slab model of the monoclinic Hf0.5Zr0.5O2 (-111) surface (P21/c, free-standing, 10 cation layers), alternating Hf and Zr planes, bare surfaces | r2SCAN+rVV10 (remark: not checked against measurements) | surface energy (mean of both faces) 1.43 J/m² | energy relative to the bulk monoclinic (P21/c) phase 195.8 meV per cation | magnitude of the difference between its faces' vacuum levels 0.05 eV
slab model of the orthorhombic Pca21 HfO2 (101) surface (free-standing, 8 cation layers), P ∥ c, 1×2 cell, 1 O²⁻ moved (P− face → P+ face) per 73 Å² | one-shot HSE06 on r2SCAN+rVV10 orbitals and geometries (remark: not checked against measurements) | surface energy (mean of both faces) 1.76 J/m² | energy relative to the bulk monoclinic (P21/c) phase 570.5 meV per cation | energy of the crystal that it was cut from relative to the bulk monoclinic (P21/c) phase 71.9 meV per cation | energy change from the bare film (per pair of charges put on the faces, negative if favorable) -1.592 eV | change in ionisation energy from the bare film (from the bulk band edge, mean of both faces) 0.09 eV